Formula  Symmetry  System  Method  Remark  Result
OsAl  Pm-3m  unsupported nanowire of diameter 0.96 nm with its axis along [111], made, 28-atom Al14Os14 repeat unit  RPBE on rescaled r2SCAN geometries  this method missed its lab check on elements' work functions  work function 4.72 eV
an adlayer of CH3C on Al/Ru-terminated RuAl(110)  -  1.01 nm² cell  rev-vdW-DF2  a forced packing, past saturation  work function (11.8 per nm²) 3.15 eV; mean Bader charge per adsorbate (11.8 per nm²) -0.81 e
F/Rh(111) with 24.1 F atoms nm⁻² adsorbed on the originally clean surface  -  surface unit cell of 0.75 nm²  RPBE//r2SCAN+rVV10  a rebuilt layer, which a real surface needn't reach; r2SCAN+rVV10 missed its lab check on level shifts; r2SCAN+rVV10's magnetism here may be an artefact  work function 7.87 eV; change in work function from the unmodified surface 2.88 eV
RuSi  Pm-3m  free-standing 3.06 nm thick (100) film, 21 atomic layers, both faces Si-terminated  RPBE on rescaled r2SCAN geometries  this method missed its lab check on elements' work functions  work function 5.29 eV
PdSi  Pnma  unsupported nanowire of diameter 0.61 nm with its axis along [001], made, 12-atom Pd6Si6 repeat unit  RPBE on rescaled r2SCAN geometries  this method missed its lab check on elements' work functions  work function 4.68 eV
Cu3Al  Pmmn  unsupported nanowire of diameter 0.64 nm with its axis along [001], made, a shorter than b, 12 atoms per repeat, as Al3Cu9  r2SCAN meta-GGA  this method missed its lab check on elements' work functions; partly reconstructed from the ideal cut  work function 4.09 eV
CoSi  P213  free-standing 1.77 nm thick (111) film, 28 atomic layers, unlike faces with the top one Co-terminated and cut 0.71 Å above the next Si layer  RPBE on rescaled r2SCAN geometries  this method missed its lab check on elements' work functions  work function (mean of the top and bottom faces) 4.70 eV
H/Ru(10-10) with 8.7 H atoms nm⁻² adsorbed on the originally clean surface  -  surface unit cell of 0.92 nm²  RPBE//r2SCAN+rVV10  its electronic state is in doubt; r2SCAN+rVV10 missed its lab check on level shifts; r2SCAN+rVV10's magnetism here may be an artefact  work function 5.40 eV; change in work function from the unmodified surface 0.84 eV
Ti  P63/mmc  free-standing 0.93 nm thick (0001) film, 4 atomic layers  RPBE on rescaled r2SCAN geometries  this method missed its lab check on elements' work functions; the relaxation wasn't fully converged  work function 4.00 eV
Al3Ir  P63/mmc  free-standing 0.83 nm thick (10-10) film, 7 atomic layers, both faces Al-terminated  r2SCAN meta-GGA  this method missed its lab check on elements' work functions  work function 4.22 eV
adsorbed C2H5 on Al/Cu-terminated θ-CuAl2(101)  -  1.41 nm² surface supercell  rev-vdW-DF2  the surface itself rearranges; may be far too high, as forms that rebuild the surface were set aside  work function (8.5 per nm²) 4.05 eV; mean Bader charge per adsorbate (8.5 per nm²) -0.67 e
an adlayer of CH on Ir(100)  -  1.19 nm² cell  rev-vdW-DF2  -  work function (0.8 per nm²) 5.64 eV; mean Bader charge per adsorbate (0.8 per nm²) -0.41 e; work function (3.4 per nm²) 5.17 eV; mean Bader charge per adsorbate (3.4 per nm²) -0.42 e; work function (5.0 per nm²) 4.82 eV; mean Bader charge per adsorbate (5.0 per nm²) -0.42 e
adlayer of HfCp on Hf/N-terminated HfN(100)  -  1.54 nm² surface supercell  rev-vdW-DF2  lies above a mixture of thinner and denser layers in rev-vdW-DF2  work function (1.3 per nm²) 3.11 eV; mean Bader charge per adsorbate (1.3 per nm²) 0.17 e; work function (1.9 per nm²) 3.17 eV; mean Bader charge per adsorbate (1.9 per nm²) 0.17 e; work function (3.2 per nm²) 3.10 eV; mean Bader charge per adsorbate (3.2 per nm²) 0.12 e
PtAl2  Fm-3m  freestanding 1.08-nm-thick (100)-oriented thin film, 7-atomic-layer slab with two Al-terminated surfaces  RPBE on rescaled r2SCAN geometries  this method missed its lab check on elements' work functions  work function 3.84 eV
Re  P6_3/mmc  unsupported nanowire of diameter 0.46 nm with its axis along [0001], made, 5 atoms per unit cell  PBEsol on rescaled r2SCAN geometries  this method missed its lab check on elements' work functions; the relaxation wasn't fully converged  work function 4.29 eV
Cl/Co(0001) with 9.5 Cl atoms nm⁻² adsorbed on the originally clean surface  -  surface unit cell of 0.63 nm²  r2SCAN+rVV10  this method missed its lab check on level shifts  work function 5.35 eV; change in work function from the unmodified surface 0.28 eV